DFT results

Compound; Case; Method; Remark; Result
(110) face of tungsten with a half monolayer of atomic oxygen adsorbed in threefold hollow positions (2×1 periodicity); reaction MoO2Cl2 → MoOCl2* + O*, A = 1.13 nm² per cell; RPBE//r2SCAN+rVV10; "r2SCAN+rVV10 missed its lab check on barriers; a bond of the adsorbed molecule is much longer than in the gas; a higher saddle may lie on the way; a structure isn't fully relaxed; the path was followed in a higher electronic state"; activation barrier (from the adsorbed state) -0.02 eV
bare Cu(110); bis(ethylcyclopentadienyl)ruthenium adsorbed, 1.08 nm² cell; r2SCAN+rVV10; crowded by its periodic images; "change in the cell's dipole moment on adsorption (positive if its positive end points outward) 0.66 e Å; change in work function on adsorption -1.15 eV; zero-point correction to the adsorption energy -0.05 eV; harmonic entropy of adsorption (250 °C, 1 bar) -176 J/(mol K)"
clean Mo(110); "reaction CH3O3S* + H2 → MeSO3H + H* at a full inhibitor layer of methanesulfonic acid (bound by MeSO3H → CH3SO3* + ½ H2; 5.9 per nm²), A = 1.54 nm² per cell"; r2SCAN+rVV10; this method missed its lab check on layers' densities and losses; "reaction energy (from the separated reactants to the adsorbed products) 0.12 eV; reaction energy (from the separated reactants to the separated products) 1.43 eV; desorption energy of the gaseous product 1.31 eV"
Cu2O(100) with 5.6 bridging OH per nm² (a model of copper's native oxide), carrying the product of Mo(cht)(CO)3 → Mo(cht)(CO)2* + CO; reaction Mo(cht)(CO)2* + H2 → Mo(cht)(CO)2(H2) (which leaves the surface), 1.43 nm² surface unit cell, gas-phase pressure of 10 Pa; transition-state theory on r2SCAN+rVV10; "not checked against measurements; the reference surface relaxed to a lower form"; "Arrhenius activation energy of the reaction from the adsorbed state (250 °C) 0.88 eV; log10 of the prefactor of the reaction from the adsorbed state in s⁻¹ (250 °C) 11.6; log10 of the rate constant of the reaction from the adsorbed state in s⁻¹ (250 °C) 3.1; log10 of the reverse rate constant in s⁻¹ (250 °C) 9.1; Arrhenius activation energy of desorption of the gaseous product (250 °C) 0.69 eV; log10 of the prefactor of desorption of the gaseous product in s⁻¹ (250 °C) 17.6"
amorphous HfO2 film surface with an areal OH density of 6.7/nm²; "trichloro(cyclopentadienyl)hafnium adsorbed on a full inhibitor layer of acetic acid (bound by AcOH + OH* → C2H3O2* + H2O; 6.7 per nm²), 1.19 nm² surface unit cell, gas-phase pressure of 10 Pa"; transition-state theory on rev-vdW-DF2//r2SCAN+rVV10; "not checked against measurements; one patch of a glass that a learned potential made; with estimated vibrations"; log10 of the equilibrium fractional coverage by the intact molecule, ignoring reactions (250 °C) -7.1
TiN(111) with the next layer's N sites all occupied by O, H on one in three O, and the product of WF6 reacting at O-H* to give O-WF5* and HF; H2 adsorbed, 0.93 nm² surface unit cell, gas-phase pressure of 10 Pa; transition-state theory on rev-vdW-DF2//r2SCAN+rVV10; not checked against measurements; log10 of the equilibrium fractional coverage by the intact molecule, ignoring reactions (250 °C) -7.0
amorphous MoO3 with 4.1 OH per nm² (a model of molybdenum's native oxide); reaction Mo(MeCp)(CO)2(NO) → Mo(CO)2(NO)* + MeCp* (Mo(MeCp)(CO)2(NO) = dicarbonyl(methylcyclopentadienyl)(nitrosyl)molybdenum), 1.46 nm² cell, gas at 10 Pa; transition-state theory on rev-vdW-DF2//r2SCAN+rVV10; "this method missed its lab check on sticking probabilities; a lower path may exist; a structure isn't fully relaxed; one patch of a glass that a learned potential made; the saddle may be that of another motion; with estimated vibrations"; log10 of the rate constant of the reaction from the adsorbed state in s⁻¹ (250 °C) -10.4
amorphous Si3N4 with surface densities of 4.3 NH2 and 4.3 NH per nm²; "reaction N-H* + Hf(NMe2)4 → N-Hf(NMe2)3* + HNMe2 (Hf(NMe2)4 = tetrakis(dimethylamido)hafnium) at a full inhibitor layer of 1,2-ethanedithiol (bound by ethanedithiol + NH2* → C2H5S2* + NH3; 3.4 per nm²), A = 1.16 nm² per cell"; HSE06-D3(BJ)//r2SCAN+rVV10; "not checked against measurements; its edge-sharing tetrahedra may be unusually reactive; one patch of a glass that a learned potential made; the reference layer relaxed to a lower form; the slab has a lower form"; reaction energy (from the separated reactants to the adsorbed products) 0.97 eV
bare cubic TaN(100), distorted; "reaction EtOH → OEt* + H* (by O-H scission, with the H going to the surface's N; EtOH = ethanol), 1.54 nm² cell"; rev-vdW-DF2//r2SCAN+rVV10; "not checked against measurements; a structure isn't fully relaxed; its electronic state is in doubt; the ideal slab's distortion is peculiar to this cell"; reaction energy (from the separated reactants to the adsorbed products) -1.61 eV
(101) face of α-cristobalite (SiO2) bearing 4.9 NH2 groups per square nanometer; reaction Ru(tmm)(CO)3 → Ru(tmm)(CO)2* + CO (Ru(tmm)(CO)3 = tricarbonyl(trimethylenemethane)ruthenium), A = 1.63 nm² per cell; HSE06-D3(BJ)//r2SCAN+rVV10; "not checked against measurements; the slab has a lower form; the surface is metastable, as it has a lower form"; "reaction energy (from the separated reactants to the adsorbed products) 0.24 eV; reaction energy (from the separated reactants to the separated products) 0.35 eV; desorption energy of the gaseous product 0.11 eV"
hydroxylated hexagonal La2O3(0001) slab with a surface OH concentration of 10.0 nm⁻²; "reaction MoO2Cl2 → MoO2Cl* + Cl* at a full inhibitor layer of butanethiol (bound by BuSH + OH* → C4H9S* + H2O; 5.8 per nm²), A = 1.20 nm² per cell"; optB88-vdW//r2SCAN+rVV10; "not checked against measurements; from a constrained structure, not a true saddle; the slab has a lower form; the surface has many forms, and lower ones may exist"; "transition-state energy (relative to the separated reactants) 1.25 eV; activation barrier (from the adsorbed state) 1.63 eV; shift of the transition-state energy by the inhibitor (inhibited less uninhibited surface, each at its best site) 4.08 eV"
clean Ru(0001); "reaction HfCl4 → HfCl3* + Cl* at a full inhibitor layer of 1-octanethiol (bound by OctSH → C8H17S* + ½ H2; 5.7 per nm²), less one molecule per cell,, 1.57 nm² surface unit cell, gas-phase pressure of 10 Pa"; transition-state theory on r2SCAN+rVV10; "not checked against measurements; from a constrained structure, not a true saddle; the reference layer relaxed to a lower form; the top may be a constrained point on the way into the layer; with estimated vibrations"; "Arrhenius activation energy of the reaction from the adsorbed state (250 °C) 1.38 eV; log10 of the prefactor of the reaction from the adsorbed state in s⁻¹ (250 °C) 12.1; log10 of the rate constant of the reaction from the adsorbed state in s⁻¹ (250 °C) -1.2; log10 of the reverse rate constant in s⁻¹ (250 °C) -10.4; log10 of the reaction probability per collision (250 °C) -15.5"
hydroxylated monoclinic ZrO2(-111), with 4.5 bridging OH per nm², carrying the product of Mo(PhEt)2 → Mo(PhEt)* + PhEt; H2 adsorbed, 1.33 nm² surface unit cell, gas-phase pressure of 10 Pa; transition-state theory on ωB97M-V//r2SCAN+rVV10; "not checked against measurements; the precursor's own reaction is doubtful"; log10 of the equilibrium fractional coverage by the intact molecule, ignoring reactions (250 °C) -7.7
wurtzite CoO(0001) with 5.7 bridging OH per nm² (a model of cobalt's native oxide); reaction O-H* + Mo(PhEt)2 → O-Mo(PhEt)(PhEt·H)* (Mo(PhEt)2 = bis(ethylbenzene)molybdenum), 1.40 nm² cell, gas at 10 Pa; transition-state theory on HSE06-D3(BJ)//r2SCAN+rVV10; "r2SCAN+rVV10 missed its lab check on sticking probabilities; a lower path may exist; with estimated vibrations"; log10 of the rate constant of the reaction from the adsorbed state in s⁻¹ (250 °C) -4.4
H-passivated 4H-SiC(0001) with one H atom per top-layer Si; reaction Mo(PhEt)2 → Mo(PhEt)* + PhEt (Mo(PhEt)2 = bis(ethylbenzene)molybdenum), A = 0.98 nm² per cell; optB88-vdW//r2SCAN+rVV10; "r2SCAN+rVV10 missed its lab check on barriers; a lower path may exist; crowded by its periodic images; on the hexagonally stacked one of this polytype's two terraces"; activation barrier (from the adsorbed state) 2.15 eV
Si(100) (2×1) reconstructed surface with every dimer atom capped by one Cl; MoOCl4 adsorbed, A = 1.18 nm² per cell; rev-vdW-DF2//r2SCAN+rVV10; not checked against measurements; molecular adsorption energy (negative if bound) -0.40 eV
bare Ru(0001) versus α-cristobalite SiO2(101) with 4.9 NH2 per nm²; initial uptake of bis(cyclopentadienyl)ruthenium with no inhibitor, precursor pressure of 10 Pa; transition-state theory on r2SCAN+rVV10 (no better than guessing on published processes); "this method missed its lab check on sticking probabilities; first steps on ideal surfaces, not a film's selectivity; the slab has a lower form; this approach missed its lab check on selectivity; uptake on Ru(0001) may be too high; uptake on aminated cristobalite may be too high"; "log10 of the uptake rate on Ru(0001) over that on aminated cristobalite (150 °C) 26.1; log10 of the uptake rate on Ru(0001) over that on aminated cristobalite (250 °C) 21.1; log10 of the uptake rate on Ru(0001) over that on aminated cristobalite (350 °C) 18.0"
Co(0001) slab carrying a complete H adlayer in the fcc hollows; reaction Ru(tmm)(CO)3 → Ru(tmm)(CO)2* + CO* (Ru(tmm)(CO)3 = tricarbonyl(trimethylenemethane)ruthenium), 0.84 nm² surface unit cell, gas-phase pressure of 10 Pa; transition-state theory on optB88-vdW//r2SCAN+rVV10; "r2SCAN+rVV10 missed its lab check on sticking probabilities; a by-product's leaving isn't counted; a lower path may exist; another reaction may be faster; the product can fall back, so it assumes a further step that takes 1 s"; "log10 of the net rate per site in s⁻¹, ignoring competing reactions (150 °C) -20.5; log10 of the net rate per site in s⁻¹, ignoring competing reactions (250 °C) -16.9; log10 of the net rate per site in s⁻¹, ignoring competing reactions (350 °C) -15.0; log10 of the net rate per site in s⁻¹, ignoring competing reactions (450 °C) -14.2"
OH/H-terminated Si0.5Ge0.5(100) (Si-OH and Ge-H on every dimer, alternating from side to side along the row); "bis(ethylcyclopentadienyl)ruthenium adsorbed on a full inhibitor layer of (dimethylamino)trimethylsilane (bound by SiMe3(NMe2) + H* → SiC3H9* + C2H7N; 3.3 per nm²), less one molecule per cell,, A = 1.22 nm² per cell"; rev-vdW-DF2//r2SCAN+rVV10; "not checked against measurements; one random arrangement of the alloy"; molecular adsorption energy (negative if bound) -0.84 eV